{"formula": "FeCo2NiB4", "sg": "Pm", "xc": "DFT (PBE)", "magnetic moment [μB per atom]": 0.03}
{"formula": "Nb3Mo", "sg": "Fm-3m", "xc": "DFT (r2SCAN)", "N(E) within ~0.2 eV of E_F [states/eV per atom]": 1.057, "mean magnitude of the group velocity on the Fermi surface [10⁵ m/s]": 5.921}
{"formula": "CsMn2P2", "sg": "I4/mmm", "case": "+1.6% (001) biaxial strain, out-of-plane dimension fixed", "xc": "PW91", "magnetic moment [μB per atom]": 0.69}
{"formula": "In6PAs5", "sg": "P3m1", "case": "biaxial ε_∥ = -2.4%, (0001) plane", "xc": "DFT (r2SCAN)", "a [Å]": 4.193, "unit-cell parameter c [Å]": 21.34, "density [g cm⁻³]": 5.594, "mean nearest-neighbour (NN) spacing [Å]": 2.591, "shortest P–neighbor distance in the first coordination shell [Å]": 2.556, "maximum first-shell bond length around phosphorus [Å]": 2.563}
{"formula": "GdPtHg", "sg": "Pnma", "xc": "PBE+U", "mean atomic volume [Å3/atom]": 22.6}
{"formula": "V2W2Se7Te", "sg": "P3m1", "case": "with the lattice vectors of Ta2W2Se7Te", "xc": "r²SCAN+rVV10", "N(E) within ~0.4 eV of E_F [states/eV per atom]": 0.219, "near-E_F spin polarization [%]": 9.27, "maximum local spin moment [Bohr magnetons]": 1.188}
{"formula": "Sr2ZrRuO6", "sg": "P4/mmm", "case": "initial space group P4/mmm", "xc": "hybrid DFT (HSE06)", "calculated E_g [eV]": 0.00}
{"formula": "Sr2LaNbO6", "sg": "Amm2", "xc": "MACE-MPA-0 (machine-learned potential)", "remark": "without LO-TO splitting", "maximum zone-center phonon frequency (no LO-TO splitting) [1/cm]": 797}